r2SCAN+rVV10 run on VCu3P2 [C2/m, #12] finished: crystal density = 6.71 g/cc, ΔE vs. competing phases = 61 meV/atom, cohesive energy Ec = 4.38 eV per atom, N(EF) = 0.23 per eV per atom
r2SCAN run on Cu2Cr3TeS4 [P6/mmm, #191] finished: crystal density = 3.74 g/cc, ΔE vs. competing phases = 239 meV/atom, cohesive energy Ec = 3.74 eV per atom, N(EF) = 0.13 per eV per atom
r2SCAN+rVV10 run on Cs2V2As2S [Cmmm] finished: crystal density = 4.84 g/cc, ΔE vs. competing phases = 231 meV/atom, cohesive energy Ec = 3.64 eV per atom, N(EF) = 0.42 per eV per atom
r2SCAN run on RbNaCoMnSe3 [C2/m, #12] finished: crystal density = 3.65 g/cc, ΔE vs. competing phases = 62 meV/atom, cohesive energy Ec = 3.42 eV per atom
r2SCAN run on TiGe2N4 [P63/mmc] finished: crystal density = 5.13 g/cc, ΔE vs. competing phases = 140 meV/atom, cohesive energy Ec = 5.05 eV per atom
r2SCAN run on Mo2Mn2C [Fd-3m] finished: crystal density = 8.29 g/cc, cohesive energy Ec = 5.03 eV per atom, N(EF) = 0.497 per eV per atom
r2SCAN+rVV10 run on GeSb2Se7 [P-1, #2] finished: crystal density = 4.92 g/cc, ΔE vs. competing phases = 41 meV/atom, cohesive energy Ec = 3.05 eV per atom
r2SCAN+U run on V2SiO4 [Imma, #74] finished: crystal density = 4.50 g/cc, ΔE vs. competing phases = 18 meV/atom
r2SCAN+U+rVV10 run on RbFe12Si16O48 [C2, #5] finished: crystal density = 3.42 g/cc, ΔE vs. competing phases = 31 meV/atom
r2SCAN run on MgCdZn2O4 [I-42m, #121] finished: crystal density = 5.38 g/cc, ΔE vs. competing phases = 71 meV/atom, cohesive energy Ec = 3.93 eV per atom
r2SCAN run on ZrNb2Fe4Ni [R3m, #160] finished: crystal density = 8.13 g/cc, ΔE vs. competing phases = 70 meV/atom, cohesive energy Ec = 5.31 eV per atom, N(EF) = 0.81 per eV per atom
r2SCAN run on LuAl3O6 [Pnma, #62] finished: crystal density = 6.17 g/cc, ΔE vs. competing phases = 51 meV/atom, cohesive energy Ec = 6.64 eV per atom
r2SCAN+rVV10 run on AlPS4 [I222, #23] finished: crystal density = 2.11 g/cc, ΔE vs. competing phases = 10 meV/atom, cohesive energy Ec = 3.94 eV per atom
r2SCAN run on Ba3Mn2Sc2Si2O5 [I4/mmm, #139] finished: crystal density = 4.95 g/cc, cohesive energy Ec = 5.49 eV per atom, N(EF) = 0.24 per eV per atom
r2SCAN+rVV10 run on Y2Te2S [Pmmn] finished: crystal density = 4.83 g/cc, ΔE vs. competing phases = 23 meV/atom, cohesive energy Ec = 5.26 eV per atom
r2SCAN run on InGe3N5 [Pna2_1, #33] finished: crystal density = 5.62 g/cc, cohesive energy Ec = 4.34 eV per atom